Simulation summary

r2SCAN+rVV10 gives Tb-doped m-ZrO2 (P21/c), 12.5 cat% Tb, with 3.12% compensating O vacancies (cell and ions relaxed to zero stress, single Zr28Tb4O62 SQS cell) a monoclinic angle β of 98.8 ° and a V per cation of 35.80 Å^3.